Simulation summary

InAsO3 (No. 160) / r²SCAN / crystal density 5.07 g/cm3 / formation energy ΔEcp relative to the most competing phases 39 meV per atom / cohesive energy (E_coh) 4.28 eV per atom
Rb2CuF5 (No. 62) / r²SCAN / crystal density 4.33 g/cm3 / formation energy ΔEcp relative to the most competing phases -78 meV per atom / cohesive energy (E_coh) 3.65 eV per atom